Simulation summary

Compound  Symmetry  Case  Method  Remark  Result
clean GaAs(111)B-2×2  -  reaction H2S(g) → SH* + H* (dissociative adsorption) at two atoms of one trimer (bare As and bare As), 1.66 nm² cell  transition-state theory on rev-vdW-DF2//r2SCAN+rVV10  r2SCAN+rVV10 missed its lab check on barriers  log10 of the rate of crossing the barrier in s⁻¹ (from the gas at 1 Torr, per free site, 400 °C) -7.4; log10 of the rate of crossing the barrier in s⁻¹ (from the gas at 1 Torr, per free site, 550 °C) -5.5; log10 of the rate of crossing the barrier in s⁻¹ (from the gas at 1 Torr, per free site, 700 °C) -4.1; log10 of the rate constant of crossing the barrier in s⁻¹ (from the adsorbed state, 400 °C) -0.4
monoclinic HfO2  P21/c  Al on Hf's site next to Ta on Hf's site, charge +1, spin 1/2, about C1 symmetry, nucleus: Hf with 7 O at 2.03 to 2.31 Å, 2.31 Å from the atom with the most spin  DD-PBE0 on HSE06 geometries  a lower, rearranged state exists  net spin on the atom (in its Voronoi cell) -0.009 electrons
non-crystalline In-Zn oxide of metal composition In:Zn = 2:1  -  O atom (bonded to 2 In and 2 Zn; 2.19 Å from the defect) at interstitial H (charge -1; as a hydroxyl; nearest metals Zn at 2.5 Å, Zn at 2.6 Å, Zn at 2.6 Å, In at 2.7 Å and In at 2.8 Å)  LAK on r2SCAN geometries  such values missed their lab check; a learned potential made the glass; it may ionize in a larger cell; metals trap two of the electrons, and in HSE06 such forms are almost never as stable as charge +1; the sign means little, as η is near 1  quadrupole coupling C_Q of ¹⁷O -2.89 MHz
a single Ge adatom on bare NiAl(110)  -  -  transition-state theory on r2SCAN+rVV10  this method missed its lab check on barriers  rate per path of hopping in the second easiest direction (25 °C) 220 s⁻¹; rate per path of hopping in the second easiest direction (100 °C) 22000 s⁻¹; rate per path of hopping in the second easiest direction (250 °C) 4.2e+06 s⁻¹; rate per path of hopping in the second easiest direction (400 °C) 7.8e+07 s⁻¹